DFT results

Task: estimate the PBEsol result for ZrBeSi(10-11) surface (space group P6_3/mmc, No. 194).
Answer: work function Φ 3.76 eV

Q: What does r2SCAN give for HoCo4Ni(11-21) surface (space group P-6m2, No. 187)?
A: The work function Φ is 4.07 eV.

Task: estimate the r2SCAN result for Ta2Fe7(001) surface (space group Fmmm, No. 69).
Answer: work function Φ 4.66 eV

Q: What does r2SCAN give for the (130) surface of Zr3Ni2Ge3 (space group Cmcm) (no spin)?
A: The work function Φ is 4.23 eV.

Task: estimate the PBEsol result for hexagonal Pd2Si(20-21) surface.
Answer: work function Φ 4.85 eV
In experiments on Pd2Si (P-62m), the work function is 5.1 eV.

Task: estimate the PBEsol result for BiSc2O2(102) surface (space group I4/mmm, No. 139).
Answer: work function Φ 3.66 eV

Task: estimate the r2SCAN result for W2Mo3Si3(141) surface (space group Ibam, No. 72).
Answer: work function Φ 4.39 eV

Q: What does r2SCAN give for La2Rh4In3(150) surface (space group Cmce, No. 64)?
A: The work function Φ is 3.38 eV.